Simulation summary

transition-state theory on rev-vdW-DF2//r2SCAN+rVV10 predicts that the reaction Ge2H6 → Ge2H5* + H* (with the H going to the surface's O, opening one of the surface's Si-O bonds) on dried a-SiO$_{2}$ with strained, exposed Si sites and 1.4 free OH/nm² (in-plane cell area 1.45 nm², pressure of the gas 10 Pa) (remark: this method missed its lab check on sticking probabilities; one patch of a glass that a learned potential made; the slab has a lower form) has an E$_{a}$(from adsorbed state, 250 °C) in the Arrhenius rate law of 1.18 eV, a log10[k(250 °C)/s⁻¹] for the adsorbed precursor state reacting of 1.4, a log10 of the reverse rate constant in s⁻¹ at 250 °C of -4.6 and a log10 of the reactive uptake coefficient at 250 °C of -11.1. harmonic transition-state theory on r2SCAN+rVV10//rev-vdW-DF2 predicts that SiH$_{3}$OC(CH$_{3}$)(CHC(CH$_{3}$)(O))* → acac* + SiH$_{3}$* on Ir(211) (acac: acetylacetonate) (remark: the same calculation in rev-vdW-DF2 missed its lab check on barriers; the path may rise further; the barrier may be far too high, as the path may not begin at the reactant's lowest pose; it probably has a faster way to split; only an estimate, as no saddle converged; a reactant or product has no intact minimum; further bonds break past the saddle) has a log10 of the reaction probability per incident gas molecule at 300 °C of 0.0.